Computed values

With DFT-PBE, we obtain for YTaO4 (Cmmm) a lowest zone-center optical phonon frequency (negative if imaginary) of -128.3 1/cm and a mean clamped-ion dielectric constant of 4.830.